First-principles data

Compound; Symmetry; System; Functional; Work function φ [eV]
Hf20Zr6CoC27(100); Fm-3m, cubic; without spin polarization; DFT-r2SCAN; 4.17
NbNiSi(013); Pnma, orthorhombic; without spin polarization; DFT-r2SCAN; 4.39